Calculated properties

* BaLaAgS3 (P21/m): HISS+SOC theoretical bandgap energy 2.69 eV
* NiSe, (0001) film, about 8 Å thick, with Te for the outermost Se: DFT-HSE06 theoretical bandgap energy 0.00 eV